At the r²SCAN level, TaNbVRu (#216) shows a L* value of 84, a CIE a* of -1, a b* (CIELAB color) of 4 and a CIELAB chroma of 4. According to r²SCAN, In₆Ga₇ (#166) has a L* value of 97, a CIE a* of 0.00, a b* (CIELAB color) of 0.00 and a CIELAB chroma of 0.00. At the r²SCAN level, Hf₂Co₃Ru (#166) shows a L* value of 82, a CIE a* of -1, a b* (CIELAB color) of -1 and a CIELAB chroma of 1. According to r²SCAN, La₂Zn₁₂Al₅ (#166) has a L* value of 87, a CIE a* of -1, a b* (CIELAB color) of 1 and a CIELAB chroma of 1. At the r²SCAN level, V₄WMn₅ (#123) shows a L* value of 75, a CIE a* of 1, a b* (CIELAB color) of -1 and a CIELAB chroma of 1. At the r²SCAN level, Mg3Pd3Ga8 (Immm) shows a L* value of 84, a CIE a* of 1, a b* (CIELAB color) of 0.00 and a CIELAB chroma of 1. At the r²SCAN level, Sr₂Ag₃AuZn₄ (#115) shows a L* value of 89, a CIE a* of 1, a b* (CIELAB color) of 1 and a CIELAB chroma of 2. According to r²SCAN, MgIn (#8) has a L* value of 95, a CIE a* of 0.00, a b* (CIELAB color) of 0.00 and a CIELAB chroma of 0.00.